We ran SCAN on orthorhombic ordered Si1.5Ge0.5C (Cmc21, no. 36) (at 4 GPa) (remark: doubtful) and found that its D(E) averaged from about 0.4 eV below to about 0.4 eV above EF is 0.197 states/eV per atom.
We ran rSCAN on trigonal Al3B3N5As (P3m1, no. 156) (on the lattice of Ga3B3N5As) (remark: doubtful) and found that its D(E) averaged from about 0.4 eV below to about 0.4 eV above EF is 0.071 states/eV per atom.
We ran PBE+D3(BJ) on monoclinic W2Nb2SSe7 (Pm, no. 6) (+1% biaxial strain in the (001) plane) and found that its D(E) averaged from about 0.4 eV below to about 0.4 eV above EF is 0.444 states/eV per atom, its strain energy per atom is 2.393 meV atom⁻¹ and its mean in-plane stress σ∥ (positive = tensile) is 2.010 GPa.
We ran DFT (r2SCAN) on monoclinic ordered Sn0.25Si0.75 (P21/m, no. 11) (on the lattice of GeSi3) (remark: doubtful) and found that its D(E) averaged from about 0.4 eV below to about 0.4 eV above EF is 0.102 states/eV per atom.